Simulation summary

* BaSiTeO6 (space group P312): r²SCAN depth of the hole polaron level 2.80 eV, hole self-trapping energy 1.027 eV
* β-zinc molybdate: r²SCAN depth of the hole polaron level 1.48 eV, hole self-trapping energy 0.42 eV, depth of the self-trapped hole level on O 1.48 eV
* MgAsS3 (space group C2/m): r²SCAN+rVV10 depth of the hole polaron level 0.52 eV, hole self-trapping energy 0.16 eV
* Na4Ge2Si3O12 (space group R-3c): r²SCAN depth of the hole polaron level 1.95 eV, hole self-trapping energy 0.59 eV
* Hf₇SiO₁₆ (space group P1, No. 1): r²SCAN depth of the hole polaron level 2.31 eV, hole self-trapping energy 0.951 eV
* Ta₆Sr₃Si₄O₂₆ (space group P-62m, No. 189): r²SCAN depth of the hole polaron level 2.60 eV, hole self-trapping energy 1.06 eV
* corundum-type Nb₂Mg₄O₉: r²SCAN depth of the hole polaron level 2.19 eV, hole self-trapping energy 0.83 eV, depth of the self-trapped hole level on O 2.19 eV
* Zr₅K₄O₁₂ (space group P-3m1, No. 164): r²SCAN depth of the hole polaron level 1.70 eV, hole self-trapping energy 0.53 eV, depth of the self-trapped hole level on O 1.70 eV
* n=2 Ruddlesden-Popper Nb₂SrRb₂O₇: r²SCAN depth of the hole polaron level 1.96 eV, hole self-trapping energy 0.74 eV, depth of the self-trapped hole level on O 1.96 eV
* K₂ZnSbS₄H (space group P-1, No. 2): r²SCAN depth of the hole polaron level 0.93 eV, hole self-trapping energy 0.25 eV
* calcium scandate (CaSc₂O₄) (space group Pnma, No. 62): r²SCAN depth of the hole polaron level 1.28 eV, hole self-trapping energy 0.263 eV
* HfLaSbO₆ (space group P312, No. 149): r²SCAN depth of the hole polaron level 2.15 eV, hole self-trapping energy 0.82 eV
* GaKSi₂S₆ (space group P1, No. 1): r²SCAN depth of the hole polaron level 1.21 eV, hole self-trapping energy 0.40 eV
* Li2SiOS2 (space group Cmc21): r²SCAN depth of the hole polaron level 1.33 eV, hole self-trapping energy 0.38 eV
* pseudobrookite-type TiGa₂O₅: r²SCAN depth of the hole polaron level 1.85 eV, hole self-trapping energy 0.614 eV
* SmOF (space group R-3m): r²SCAN depth of the hole polaron level 2.28 eV, hole self-trapping energy 0.76 eV, self-trapped hole (STH) migration energy 0.128 eV
* Sc2Ge2O7 (space group Fd-3m): r²SCAN depth of the hole polaron level 1.57 eV, hole self-trapping energy 0.55 eV
* Er2(SeO3)3 (space group P-1): r²SCAN depth of the hole polaron level 2.00 eV, hole self-trapping energy 0.843 eV
* zinc silicate-II: r²SCAN+rVV10 depth of the hole polaron level 1.50 eV, hole self-trapping energy 0.45 eV
* Ba2SrTi2O7 (space group I4/mmm): r²SCAN depth of the hole polaron level 1.39 eV, hole self-trapping energy 0.47 eV
* ZnBa₂O₃ (space group C2/c, No. 15): r²SCAN depth of the hole polaron level 0.93 eV, hole self-trapping energy 0.38 eV
* V₃TlO₈ (space group P2₁/m, No. 11): r²SCAN depth of the hole polaron level 1.50 eV, hole self-trapping energy 0.47 eV, depth of the self-trapped hole level on O 0.00 eV
* ScBiO₄ (space group P2/c, No. 13): r²SCAN depth of the hole polaron level 1.24 eV, hole self-trapping energy 0.434 eV
* carlfriesite (CaTe₃O₈): r²SCAN+rVV10 depth of the hole polaron level 1.23 eV, hole self-trapping energy 0.40 eV